{"compound": "amorphous InGaZnO4", "system": "interstitial H (charge 0; as H on metal; nearest metals Zn at 1.7 Å, Ga at 2.2 Å, Zn at 2.8 Å, Ga at 2.8 Å and Ga at 3.0 Å)", "method": "r2SCAN meta-GGA", "remark": "not checked against measurements; a learned potential made the glass; this form is never the stable one in HSE06", "standard deviation of the whole ESR pattern from In, Ga and H hyperfine splittings [mT]": 15.2, "standard deviation of the whole ESR pattern from In, Ga and H hyperfine splittings (without the nucleus that adds most) [mT]": 3.9, "participation ratio of the spin (as a share of a cell of about 170 atoms)": 0.032}